Calculated properties

## rocksalt YN, Y-site Ca
a hydrogen-like model (on r2SCAN's band mass) results
remark: a hydrogen-like estimate
defect acceptor charge transition level (CTL) relative to EV from the HSE06 hybrid functional: 0.00 eV
HSE06 energy separation between the deepest defect level and the nearest band edge: 0.00 eV